According to r²SCAN, Sc6Zn2Ga (space group Immm) has a mean Bader charge on scandium atoms of 1.08 e, a mean Bader charge on zinc atoms of -1.96 e and a mean Bader charge on gallium atoms of -2.56 e.